intermetallic Ti3Sn (Pm-3m), uniaxially strained by -0.5% along [111] by PBEsol+DMFT → maximum PM-phase persistent d-shell moment 0.365 Bohr magnetons, max. d-shell μ_inst 1.698 Bohr magnetons, quasiparticle mass renormalization 1.339
Ti2Au3Ag (P4mm), on the lattice of Sc2Au3Ag by PBEsol+DMFT → maximum PM-phase persistent d-shell moment 0.538 Bohr magnetons, max. d-shell μ_inst 1.732 Bohr magnetons, quasiparticle mass renormalization 1.587
Ti4GeSiC2 (P-6m2) by PBEsol+DMFT → maximum PM-phase persistent d-shell moment 0.083 Bohr magnetons, max. d-shell μ_inst 1.564 Bohr magnetons, quasiparticle mass renormalization 1.101
TaNb2Si2 (tantalum niobium silicide) (P4/mbm) by PBEsol+DMFT → maximum PM-phase persistent d-shell moment 0.072 Bohr magnetons, max. d-shell μ_inst 1.705 Bohr magnetons, quasiparticle mass renormalization 1.047
intermetallic MgScTi (P3m1) by PBEsol+DMFT → maximum PM-phase persistent d-shell moment 0.293 Bohr magnetons, max. d-shell μ_inst 1.746 Bohr magnetons, quasiparticle mass renormalization 1.162
VS (P-6m2) by PBEsol+DMFT → maximum PM-phase persistent d-shell moment 0.303 Bohr magnetons, max. d-shell μ_inst 1.904 Bohr magnetons, quasiparticle mass renormalization 1.344
intermetallic CoIr3Ni (Cm) by PBEsol+DMFT → maximum PM-phase persistent d-shell moment 0.542 Bohr magnetons, max. d-shell μ_inst 1.574 Bohr magnetons, quasiparticle mass renormalization 1.429
NaNbS3 (sodium niobium sulfide) (R-3) by PBEsol+DMFT → maximum PM-phase persistent d-shell moment 0.000 Bohr magnetons, max. d-shell μ_inst 1.611 Bohr magnetons
Cu2Sb-type MnAlGe (P4/nmm) by PBEsol+DMFT → maximum PM-phase persistent d-shell moment 2.095 Bohr magnetons, max. d-shell μ_inst 2.678 Bohr magnetons
intermetallic Gd2MnCo2 (Immm) by PBEsol+DMFT (remark: not the ground state) → maximum PM-phase persistent d-shell moment 2.727 Bohr magnetons, max. d-shell μ_inst 3.113 Bohr magnetons
PtCoNi2Ge2 (P4mm) by PBEsol+DMFT → maximum PM-phase persistent d-shell moment 0.453 Bohr magnetons, max. d-shell μ_inst 1.448 Bohr magnetons, quasiparticle mass renormalization 1.600
intermetallic Fe3GaAl2 (P4/mmm), biaxial ε∥ = -3.6%, (001) plane by PBEsol+DMFT → maximum PM-phase persistent d-shell moment 0.675 Bohr magnetons, max. d-shell μ_inst 1.769 Bohr magnetons, quasiparticle mass renormalization 1.822